Calculated properties

| Compound | Case | Functional | Remark | Calculated mean energy of the Ge s level in the gap (above the valence band edge) [eV] | Calculated bottom of the Ge s level in the gap (above the valence band edge) [eV] | Calculated top of the Ge s level in the gap (above the valence band edge) [eV] | Filling of the Ge s level in the gap [%] | Share on Ge of the Ge s level in the gap [%] |
|---|---|---|---|---|---|---|---|---|
| MgZnO2 (Pmc21) with Ge on 6.25% of the Zn sites (1.3×10²¹ cm⁻³) | ordered alloy, periodic array of neutral dopants, at the undoped r2SCAN lattice, site symmetry m, no spin-orbit coupling | HSE06 on r²SCAN geometries | not checked against measurements; another form is close in energy, and other methods may prefer it | 1.95 | 1.94 | 1.96 | 100 | 31 |